Computed values

MnFr2I5 (I4mm, no. 107) by r2SCAN+U+rVV10 => magnetisation μ0M 0.12 T
AuCeNaSe3 (P21/m, no. 11) by r2SCAN+rVV10 => magnetisation μ0M 0.019 T, DOS spin polarization at EF 89 %
HgNaRbF6 (P312, no. 149) by r²SCAN => magnetisation μ0M 0.13 T
Ca2MnRhO6 (P21/m) by r2SCAN+U => magnetisation μ0M 0.21 T, DOS spin polarization at EF 100 %